{"formula": "the second intermediate in the aqueous cleavage of the Si-O bond of Si(OH)3-OSiH3 (a cluster model of SiO2) by acid hydrolysis with H3O⁺", "case": "4 further explicit waters, etchant at 1 mol/L, associative path; at this point: adduct", "xc": "ωB97M-V/SMD//B3LYP-D4", "Si-O Wiberg bond order (bond to the leaving group)": 0.44, "IAO net charge q(Si) of the central atom [e]": 1.89, "partial charge on the leaving oxygen from intrinsic atomic orbital analysis [e]": -0.85}
{"formula": "scission of Zr(CH3O)(CH3)* into Zr(CH3O)* and CH3* on Al-terminated ZrAl3 (110) in the D0₂₃ (ZrAl3-type) structure", "xc": "r2SCAN+rVV10//rev-vdW-DF2", "remark": "the same calculation in rev-vdW-DF2 missed its lab check; the saddle has no imaginary mode on a rigid slab", "barrier height from the adsorbed reactant to the transition state [eV]": 0.89}
{"formula": "2H-MoSe2", "case": "point defect Bi_Mo, chemical potentials referenced to the elemental phases", "xc": "rev-vdW-DF2 with HSE06 band edges", "remark": "not converged with the cell's size; not checked against measurements", "ΔH_f (E_F = E_VBM + E_g/2) [eV]": 4.61, "favoured charge state with the Fermi energy at the middle of the band gap [e]": -1}
{"formula": "Ga2O3 in the amorphous phase", "case": "O atom (bonded to 3 Ga; 3.04 Å from the defect) at an O vacancy (charge 0; the missing O was bonded to 2 Ga; nearest metals Ga at 1.4 Å, Ga at 1.6 Å, Ga at 2.7 Å, Ga at 3.6 Å and Ga at 3.6 Å)", "xc": "r2SCAN", "remark": "such values missed their lab check; a learned potential made the glass", "C_Q (e²qQ/h) of ¹⁷O [MHz]": 6.53, "EFG asymmetry parameter η": 0.20}
{"formula": "H loss from W(CH3)6* to form W(CH2)(CH3)5* and H* on the Si-terminated (112) facet of tetragonal-phase WSi2 already carrying 14.5 Si adatoms per nm²", "case": "in-plane cell area 1.24 nm²", "xc": "rev-vdW-DF2", "remark": "this method missed its lab check on clean surfaces' barriers; the search may have missed a lower arrangement of the layer; a lower path, on which other bonds change too, may exist; the barrier may be too low, as DFT didn't follow the whole path", "transition-state level on the energy profile, with the gas-phase reactant as zero [eV]": 1.31}
{"formula": "bare ruthenium (0001) substrate", "case": "band of the C-C stretch of CH bonded to two C and Ru (mixed with the bend of CH bonded to two C and Ru; the 2nd highest in wavenumber of 4 such; one mode per cell) at the reacting site after the step C5H5* → C5H4* + H* (earlier: Cp is adsorbed alone), in-plane cell area of 1.0 nm²", "xc": "rev-vdW-DF2", "remark": "such values missed their lab check in r2SCAN+rVV10; the product may have lower forms", "band position (harmonic approximation) [cm-1]": 1065}
{"formula": "amorphous In-Ga-Zn oxide (In:Ga:Zn = 2:3:1)", "case": "Ga atom (bonded to 4 O; 2.53 Å from the defect) at interstitial H (charge +1; as a hydroxyl; nearest metals Ga at 2.5 Å, In at 2.6 Å, In at 2.6 Å, In at 2.8 Å and Zn at 3.2 Å)", "xc": "LAK on r2SCAN geometries", "remark": "such values missed their lab check; a learned potential made the glass; includes a lasting rearrangement of the glass", "⁷¹Ga C_Q [MHz]": 8.9}
{"formula": "amorphous indium gallium zinc oxide with an atomic ratio of In:Ga:Zn = 3:2:1", "case": "Ga atom (with a share of the trapped electrons; neighbours O at 1.87, 1.91 and 1.98 Å; nearest metal In at 2.68 Å; 1.53 Å from the defect) at an O vacancy (charge 0; the missing O was bonded to 2 In, 1 Ga and 1 Zn; nearest metals Ga at 1.5 Å, In at 2.1 Å, In at 2.6 Å, Zn at 2.9 Å and Zn at 3.0 Å)", "xc": "HSE06 on r2SCAN geometries", "remark": "such values missed their lab check; a learned potential made the glass", "⁷¹Ga C_Q [MHz]": 22.0, "EFG asymmetry parameter η": 0.49}
{"formula": "rutile (TiO2)", "case": "point defect Al_Ti, total magnetic moment 2 μB for q = +1 and 1 μB for q = 0", "xc": "HISS", "remark": "depends on the cell's size; the host also self-traps holes; such values missed their lab check", "E_abs for hole photoemission to the valence band from q = +1 (vertical) [eV]": 2.50}
{"formula": "ZnGaInO4", "sg": "P2/m", "case": "nearest-neighbor Hf_In–W_In pair, ordered cations, on the In site with 6 O neighbours (mean 2.19 Å) and the In site with 6 O neighbours (mean 2.19 Å), spin 1 μB at q = +3 and 2 μB at q = +2, metastable configuration at q = +3", "xc": "r2SCAN", "remark": "the pair isn't bound at some charges; this method missed its lab check", "(3+/2+) level relative to the valence band maximum [eV]": 1.45, "(3+/2+) level's depth below the conduction band minimum [eV]": 0.34}
{"formula": "Si2CN4", "sg": "Aea2", "case": "Ru on C's site", "xc": "HSE06", "photoluminescence linewidth at room temperature for recombination of a conduction-band electron with the defect in charge state 0 [eV]": 0.74}
{"formula": "Si2N2O", "case": "recoiling Si atom, sinoite structure, axes c < b < a, bonded to 3 N and 1 O, 200-atom cell at 0 K, kicked along [-1 0.3 -0.33], 23° from pointing at a bonded neighbour, on a line that passes 0.6 Å from the O atom 1.5 Å ahead", "xc": "r2SCAN molecular dynamics", "remark": "not checked against measurements", "stored defect energy after relaxation (32.6 eV PKA) [eV]": 7.42, "stored defect energy after relaxation (35.7 eV PKA) [eV]": 8.46}
{"formula": "Si(100)-(2×1), with one F on each dimer atom", "case": "etch step F(g) → F (on its neighbour Si), with the surface's Si-Si parted (the first reaction of F• near the C-Si back bond of (*Si)2CF2; once the site has reacted with 1 F2; C in place of the reacting Si atom), 1.18 nm² cell", "xc": "RPBE//r2SCAN+rVV10", "remark": "r2SCAN+rVV10 missed its lab check on barriers; a barrierless path may exist; a lower path may exist; another bond may react more easily; its electronic state is in doubt; semilocal DFT tends to lower or remove radicals' barriers; the etchant has already bound at the start; the path was followed in a higher electronic state; the saddle covers only part of the step; the saddle may be that of another motion", "activation energy of the reverse reaction [eV]": 0.38}
{"formula": "5-atom Zn cluster on bare β-Si3N4(0001)", "case": "most stable three-dimensional or standing geometry", "xc": "r2SCAN+rVV10", "remark": "the surface is metastable, as it has a lower form", "shortest intracluster Zn–Zn distance [Å]": 2.44, "d_min(N_surf) [Å]": 1.92, "net atomic charge summed over the cluster, Bader method [e]": 1.67, "Σm_Hirshfeld over the cluster atoms (spin only) [μ_B]": 0.0, "cluster/support interaction energy with the isolated cluster kept at its adsorbed geometry (positive for attraction) [eV]": 8.93}
{"formula": "Ga vacancy near the interface of an Al2SiO5 layer on a GaN(0001) substrate", "case": "6.1 Å into GaN from interface 1, Ga-face GaN (0001) / Al2SiO5, 4-fold N coordination", "xc": "TASK", "remark": "one site in one model; the defect moves or rebonds away from this site; not converged with the cell's size; an unsure charge correction; the same calculation in HSE06 missed its lab check", "spacing of the (q/q−1) and (q+1/q) charge transition levels, U_eff = ε(q/q−1) − ε(q+1/q), at q = +3 [eV]": 0.99}
{"formula": "TiSi", "sg": "Pnma", "case": "vacancy-mediated Fe diffusion, on the Ti site, paired with a V_Ti, axes b < c < a", "xc": "optB86b-vdW on r2SCAN geometries", "remark": "not checked against measurements; activation energies built on it missed their lab check", "diffusion barrier along [010] [eV]": 3.13, "upper bound on the 3D migration barrier [eV]": 3.59, "highest transition-state energy among the impurity hops, referenced to the ground-state impurity–vacancy complex [eV]": 2.41}
{"formula": "gaseous ZnMe(CH2SiMe3)", "case": "name: methyl(trimethylsilylmethyl)zinc", "xc": "G0W0@ωB97X-D3(BJ)//ωB97X-D3(BJ)", "binding energy of occupied level 1, counted from the highest, with levels of like energy grouped [eV]": 9.1}
{"formula": "TiBaO3", "sg": "P4mm", "case": "tetragonal perovskite phase, stretched along [101] under uniaxial stress", "xc": "PBEsol", "remark": "in r2SCAN the structure is unstable, or nearly so, even before it's strained", "true axial stress σ_t under 10% tensile strain [GPa]": 8.87, "true axial stress σ_t under 11.2% tensile strain [GPa]": 9.35, "true axial stress σ_t under 11.9% tensile strain [GPa]": 9.51}
{"formula": "theta-Al2O3", "case": "nearest-neighbor Ga_Al–V_Al pair, charge -2, spin 1/2, on the Al site with 4 O at a mean 1.77 Å and the Al site with 4 O at a mean 1.77 Å, about C1 symmetry, nucleus: Al with 6 O at 1.84 to 1.97 Å, part of the defect, 3.54 Å from the atom with the most spin", "xc": "DD-PBE0 on HSE06 geometries", "remark": "the isotropic part lacks core polarization", "isotropic hyperfine parameter a for ²⁷Al [MHz]": -0.29, "b(²⁷Al) = (A_∥ − A_iso)/2 [MHz]": 0.45}
{"formula": "NbSi2", "sg": "P6_222", "case": "point defect Rh_i", "xc": "RPBE on r2SCAN geometries", "remark": "not checked against measurements", "solution energy of Rh relative to bulk Rh [eV]": 1.86}
{"formula": "second transition state in the aqueous cleavage of the Hf-O bond of HfF3-OSi(OH)3 (a cluster model of a silicate of Hf) by HF with H3O⁺", "case": "3 further explicit waters, etchant at 1 mol/L, its parts already together, a path on which the metal first binds the new group; at this point: Hf-O breaks", "xc": "ωB97M-V/SMD//B3LYP-D4", "Hf-O Wiberg bond order (bond to the leaving group)": 0.13, "IAO net charge q(Hf) of the central atom [e]": 1.90, "partial charge on the leaving oxygen from intrinsic atomic orbital analysis [e]": -0.87}
{"formula": "amorphous TiSi2O6", "case": "one Xe atom, at one cell's bottleneck, in a ring of 4 Ti, 4 Si and 8 O atoms, centred 1.49 Å from the nearest atom of the undisturbed glass, closest contact Xe to O 2.76 Å", "xc": "r2SCAN+rVV10", "remark": "not checked against measurements; a learned potential made the glass; bonds of the glass change", "bottleneck energy of the easiest permeation path through the glass, relative to the permeant in vacuum [eV]": 2.90, "zero-point energy (ZPE) correction to the energy barrier for permeation [eV]": 0.02}
{"formula": "one In atom on free-standing monolayer 1H-MoS2 with two S vacancies, one in each face and as close as they can be, at 6% biaxial tension", "xc": "rev-vdW-DF2 on r2SCAN+rVV10 geometries", "remark": "the same calculation in r2SCAN+rVV10 missed its lab check; the saddle is unconfirmed", "E_TS − E_free atom for penetration through the sheet [eV]": -1.59, "energy at the through-sheet saddle point with respect to an adatom on the defect-free sheet [eV]": 0.52}
{"formula": "clean (110) facet of NiAl", "case": "ordered monolayer of the phosphonic acid C12H24F3O3P (R-PO(OH)2 → RPO3H* + ½ H2, R = 12,12,12-trifluorododecyl), 3.46 molecules per square nanometre, with 2 in the computational cell", "xc": "optB88-vdW on rev-vdW-DF2 geometries", "remark": "not checked against measurements; noisy by about 0.05 eV", "work function of the surface without the monolayer [eV]": 4.90}